Calculated properties

Formula  Symmetry  System  Method  Remark  Result
freestanding monolayer 2H-WSe₂ under 4% biaxial tension with one Se vacancy  -  -  rev-vdW-DF2  -  stable charge state at midgap Fermi level 0.00 e
aqueous-phase scission of the scandium–nitrogen bond in Sc(OH)₂(H₂O)-NHSc(OH)₂(H₂O) (a molecular model for ScN) by the F⁻ ion  -  plus 3 explicit H2O, etchant conc. 1 M, route beginning with attachment of the incoming group to the metal  PBE0-D3(BJ)/SMD//B3LYP-D4  this method missed its lab check; the metal has fewer neighbors than in many solids, so may react far more easily than its film; the metal may hold too few waters; ωB97M-V's barriers on metals are below measured ones; forms with a further bridge, which can be much lower, were left out  maximum Gibbs energy rise from the reactants or any minimum to a later transition state at 25 °C 39.4 kJ/mol; log10 of the Eyring rate constant per bond (s⁻¹) at 25 °C and 1 M etchant 5.9
aqueous conversion of [Hf(OH)5(H2O)]⁻ (octahedral, singlet) to [Hf(OH)5(H2O)2]⁻ (pentagonal bipyramidal, singlet)  -  atom balance closed with H2O(liq)  LC-ωPBE-D3(BJ)/SMD//B3LYP-D4 with no outer waters  not checked against measurements  standard Gibbs free energy change at 25 °C 38.7 kJ/mol
Sr2Nb5O9  P4/mmm  r2SCAN structure  r2SCAN + Boltzmann transport with a constant mean free path  this method missed its lab check; so anisotropic that a polycrystal's value can lie far from the mean  weak-field ordinary Hall coefficient at 295 K with the magnetic field along the a axis -2.79 ×10⁻¹⁰ m³/C; ordinary part of the weak-field Hall coefficient at 295 K for H//c (RH < 0 if electron-like) -4.11 ×10⁻¹⁰ m³/C; ordinary RH at 295 K (low-field limit, directional average, negative if electron-like) -3.23 ×10⁻¹⁰ m³/C
4H-SiC  P63mc  N on C's site next to interstitial H, on the quasi-cubic site of C, net spin 1 μB at charge +1 and 0 μB at charge 0  HISS  one charge is never the lowest (negative U); this method missed its lab check  donor level (+/0) above Ev 0.70 eV; donor level (+/0) below Ec 2.98 eV
amorphous-phase GeO₂  -  reaction Ge-O + HF → Ge-F + H-O of one molecule with one Ge-O bond, at one 1.77 Å bond picked for a low product, with the attacked Ge bonded to 4 O, and the leaving O to 2 Ge at an angle of 114° to the bond, in the product  r2SCAN+rVV10  a learned potential made the glass  net charge on the attacked Ge by Bader partitioning 2.56 e; partial charge (Bader) on the leaving O -1.23 e; Bader charge on the F atom of the molecule -0.70 e; Bader effective charge of the H atom that undergoes transfer 0.65 e
dissociation of adsorbed CH₃CH₂CH₂ into adsorbed CH₃CHCH₂ and H on the Al/Co-terminated CoAl(110) surface  -  -  r2SCAN+rVV10//rev-vdW-DF2  not checked against measurements; the slab's lower magnetic state isn't used  reaction energy with each species adsorbed separately -0.88 eV
amorphous-phase La₂Si₂O₇  -  reaction Si-O + H2O → Si-OH + H-O of one molecule with one Si-O bond, at one 1.61 Å bond picked for a low transition state, with the attacked Si bonded to 4 O, and the leaving O to 1 Si and 2 La at angles of 115° and 144° to the bond, at the transition state  r2SCAN+rVV10  a learned potential made the glass; other bonds change too; the highest of 2 saddles; the attacked bond doesn't fully break  net charge on the attacked Si by Bader partitioning 3.19 e; partial charge (Bader) on the leaving O -1.45 e; Bader charge on the O atom of the molecule -1.35 e; Bader effective charge of the H atom that undergoes transfer 0.63 e
free-standing (111) slab of nonpolar orthorhombic (Pbcn) HfO₂ with 2 cation layers  -  hkl relative to a 4.9 Å × 5.7 Å × 5.2 Å cell, unpassivated  r2SCAN on r2SCAN+rVV10 geometries  not checked against measurements  surface energy per unit area (mean of both faces) 1.46 J/m2; relative energy with the bulk monoclinic (P21/c) phase set to zero 1190.6 meV per cation; parent bulk phase energy with the monoclinic (P21/c) bulk set to zero 92.7 meV per cation; abs(E_vac(top face) − E_vac(bottom face)) 0.00 eV
TiI₄ + SiF₂ → Ti(SiF₂I)I₃ (insertion, gas phase)  -  -  PBE0-D3(BJ)//ωB97X-D3(BJ)  the same calculation in ωB97M-V missed its lab check on activation energies  activation enthalpy ΔH‡ at 298 K for the singlet pathway from isolated reactants -14.5 kJ/mol
MoP (molybdenum phosphide)  P6̄m2  freestanding 0.84 nm (101̄0) film, non-symmetric slab, 6 layers of atoms, phosphorus-terminated upper face decorated with ordered nitrogen adatoms at an areal density of 9.7 nm⁻²  r2SCAN meta-GGA  the adsorbed layer is unstable against desorbing as molecules  adsorption height of N relative to the highest film atom 0.72 Å; closest contact distance from adsorbed nitrogen to any phosphorus atom 1.75 Å
gaseous Ca(allyl)  -  name: (allyl)calcium  binary-encounter-Bethe (BEB) theory on Hartree-Fock orbitals with an ωB97M-V threshold  not checked against measurements  peak electron-impact TICS 12.7 Å²; electron kinetic energy at the ionisation cross-section peak (E_peak) 52 eV
wz-GaN with a cation-site Gd concentration of 33.3%  -  (0001) epitaxial film, +2% biaxial strain, alloy modeled by one Ga₃₂Gd₁₆N₄₈ SQS  r2SCAN meta-GGA  not checked against measurements  k_t² 10.1 %
zincblende GeSi  -  point defect Cu_{Ge}  r2SCAN with HSE06 band edges  a further charge may be stable; this method missed its lab check  highest stable charge state 0.00 e; lower end of the stable charge-state range -2 e
surface reaction cyclo[CH₂CH₂CH₂CH₂CHCH](ads) → cyclo[CH₂CH₂CH₂CHCHCH](ads) + H(ads) on Mo(321)  -  -  harmonic transition-state theory on rev-vdW-DF2  this method missed its lab check on barriers  log10 kf(200 °C) in s⁻¹ 10.8; log10 kf(300 °C) in s⁻¹ 11.2; log10 kf(400 °C) in s⁻¹ 11.6; log10 kb (s⁻¹ per site, unit coverages) at 300 °C 3.7; log10 of the reactive sticking probability at 300 °C 0.0
non-crystalline Al₂O₃ on (112̄0)-oriented ZnO  -  Al atom (bonded to 5 O at 1.80 to 1.86 Å; 4.7 Å into the amorphous Al2O3 from the interface) in a stack  PBEsol ΔSCF on HSE06 geometries  atoms' shifts narrowly missed their lab check; one small model of the interface; the frozen core made Al's shifts 12% off in test molecules  Al 2p binding energy shift relative to the average inside the amorphous Al₂O₃ -0.35 eV; Al 2p XPS shift (initial-state part, referenced to the average peak position inside the amorphous Al₂O₃ film) -0.33 eV; final-state screening component of the Al 2p XPS shift from the mean line in the bulk-like region of the amorphous Al₂O₃ -0.02 eV